Simulation summary

Task: estimate the r2SCAN+rVV10 result for Ti6Nb2MoNi3 (Cmmm).
Answer: energy of formation -0.18 eV per atom

Q: What does hybrid DFT (HSE06) give for La2AsS (P4/mmm, tetragonal)?
A: The density of states within about 0.2 eV of the Fermi level is 0.283 states/eV per atom and the mean Fermi velocity is 8.760 10⁵ m/s.

Task: estimate the DFT (PBEsol) result for V2Al (I4/mmm, tetragonal).
Answer: bulk modulus 160 GPa

Task: estimate the vdW-DF3-opt2 result for Ca2MgTe3 (P-3m1, trigonal).
Answer: lowest optical phonon at the zone centre (negative if imaginary) 66.07 cm⁻¹

Q: What does PET-MAD-S 1.6 (machine-learned potential) give for Ga5P4Sb (Imm2, orthorhombic)?
A: The bulk modulus is 71 GPa.

Q: What does DFT (PBEsol) give for MgCd2Zn3Se6 (P3m1) (remark: doubtful)?
A: The mean electronic relative permittivity is 7.188 and the long-wavelength refractive index (mean over directions) is 2.681.

Task: estimate the optB86b-vdW result for GeBi2Te4 (R-3m, rhombohedral) (+0.75% [1-100] uniaxial strain).
Answer: calculated band gap 0.63 eV
In the lab, unstrained GeBi2Te4 (trigonal, R-3m) shows a band gap of 0.19 eV.

Q: What does rMS-RPBEl give for InAlPAs (Pmm2, orthorhombic) (-0.75% [001] uniaxial strain)?
A: The volume is 24.6 Å³ per atom.

Q: What does DFT (PBEsol) give for beta-FeB (Pnma) (remark: without LO-TO splitting)?
A: The top optical phonon is 783 cm⁻¹.

Task: estimate the hybrid DFT (HSE06) result for Ca2LaTaO6 (C2/m).
Answer: calculated band gap 4.93 eV

Q: What does hybrid DFT (HSE06) give for BaBeGeO4 (Cm, monoclinic)?
A: The calculated smallest direct gap is 5.908 eV.

Q: What does PBEsol on HSE06 bands + SOC give for CsAgTe (P-6m2) (remark: doubtful: differences from other cells or methods may come from unequal k-meshes, smearings or other settings)?
A: The electron mobility at 300 K (mean over directions) is 463.5 cm²/(V s), the electron mobility at 300 K (in the basal plane) is 602.0 cm²/(V s), the electron mobility at 300 K (along c) is 186.5 cm²/(V s), the hole mobility at 300 K (mean over directions) is 84.03 cm²/(V s), the hole mobility at 300 K (in the basal plane) is 121.4 cm²/(V s) and the hole mobility at 300 K (along c) is 9.371 cm²/(V s).